DFT results

According to r2SCAN, molybdenum at the hafnium position in monoclinic HfO₂ (spin-polarized, total moment 1 μB at charge state +1 and 2 μB at charge state 0) (remark: such barriers missed their lab check, and real ones can be far lower) has an Eb,n (classical, CC diagram, q = +1 before capture) of 0.68 eV and a non-radiative electron-capture barrier by Marcus theory, starting from charge state +1 of 0.74 eV.